First-principles data

Task: estimate the DFT (r2SCAN) result for HfS$_{2}$Cl$_{2}$ (P$\bar{1}$, triclinic) (remark: doubtful: it includes the strain energy of another functional's geometry).
Answer: formation energy -1.60 eV/atom

Q: What does PET-OMat-S (machine-learned potential) give for cesium rubidium arsenide (CsRb$_{2}$As) (Fm$\bar{3}$m, cubic)?
A: The lowest optical phonon at the zone centre (negative if imaginary) is 44.46 cm⁻¹.

Q: What does hybrid DFT (HSE06) give for Ge2N2O (Cmc21) (+3% uniaxial strain along [010])?
A: The calculated band gap is 4.39 eV.

Task: estimate the PET-OMAD-S (machine-learned potential) result for indium aluminum phosphide (InAl$_{2}$P$_{3}$) (P3m1, trigonal) (at p = 3 GPa).
Answer: volume 21.2 Å³/atom

Task: estimate the DFT (r2SCAN) result for tantalum oxide (Ta$_{2}$O$_{5}$) (Cmmm, orthorhombic) (remark: without LO-TO splitting).
Answer: highest zone-center phonon frequency 859 cm-1

Q: What does DFT (r2SCAN) give for platinum germanide (Pt$_{4}$Ge) (Cmmm, orthorhombic)?
A: The density of states within about 0.4 eV of the Fermi level is 0.519 states/eV per atom and the highest zone-centre vibration of the computed cell is 256.4 cm⁻¹.

Task: estimate the LAK result for calcium indium oxide (Ca$_{3}$InO) (Pm$\bar{3}$m, cubic) (at p = 4 GPa).
Answer: density of states within about 0.2 eV of the Fermi level 0.617 states/eV per atom

Task: estimate the PET-OMAD-S (machine-learned potential) result for Y$_{2}$ScCu$_{3}$ intermetallic (P4/mmm, tetragonal).
Answer: formation energy -0.24 eV/atom

Q: What does HISS give for Na (Im-3m) (-0.75% biaxial strain in the (111) plane) (remark: doubtful: differences from other cells or methods may come from unequal k-meshes, smearings or other settings)?
A: The mean in-plane stress, positive in tension is -0.146 GPa.

Task: estimate the TPSS result for Ta3Ru (Pm-3n).
Answer: calculated band gap 0.00 eV

Q: What does DD-RSH-CAM give for Sn2PtSe6 (P-31m) (-0.75% biaxial strain in the (0001) plane)?
A: The calculated band gap is 1.60 eV.

Task: estimate the SCAN+rVV10 result for Ga$_{5}$PAs$_{3}$Sb (Imm2, orthorhombic).
Answer: mean electron effective mass 0.04 m_e